LiAgCSe3 (Cc, monoclinic) by revPBE -> calculated minimum direct band gap 1.418 eV
SnSi2O6 (C2), +1.2% biaxial strain in the (010) plane by mBJ -> calculated minimum direct band gap 5.424 eV
Cd3Pb5O8 (Imm2, orthorhombic) by HSE06 -> calculated minimum direct band gap 2.366 eV
InGa3Se4 (P3m1, trigonal), at the lattice parameters of InGa3S4 by LDA -> calculated minimum direct band gap 1.305 eV
In3GaAl2N6 (P3m1, trigonal), +1.5% isotropic strain within the (10-10) plane by optB88-vdW -> calculated minimum direct band gap 0.170 eV
Si6Ge5C (Cm, monoclinic), applied [001]–[010] shear of +5.4% by HSEsol -> calculated minimum direct band gap 0.912 eV
Ga2S2Te (I41md, tetragonal) by HSE06@PBE -> calculated minimum direct band gap 2.995 eV
ZnPbZr2S6 (Pmm2, orthorhombic) by PBEsol -> calculated minimum direct band gap 1.661 eV
Zr3Si3N8 (R3, rhombohedral), -2.4% isotropic strain within the (0001) plane by HSE06@PBE -> calculated minimum direct band gap 3.920 eV
Cd3ZnS2Se2 (Pm, monoclinic), under uniaxial strain of -0.75% in the [010] direction by HSE06@PBE -> calculated minimum direct band gap 1.420 eV
Pb2SnTiO6 (I4/m, tetragonal) by r²SCAN0 -> calculated minimum direct band gap 4.734 eV
ZnTe (P6422, hexagonal) by HSE06@PBE -> calculated minimum direct band gap 1.275 eV [measured: ZnTe (cubic, F-43m): band gap = 2.26 eV (300 K)]